[r2SCAN] interstitial F at the B20 CoSi(001)/Ti-terminated TiN(111) interface, most stable interstitial site, one solute atom per 1.15 nm², matched at 6:15 surface cells, rotated by 0°, TiN strained by 1.5% and -2.4% (remark: not checked against measurements; an idealized interface, with no sites tried inside the TiN; may not be fully relaxed; the host has moments that may be an artifact; the interface was relaxed in a higher electronic state): segregation energy relative to an interstitial site in bulk CoSi (negative = favourable) = -4.84 eV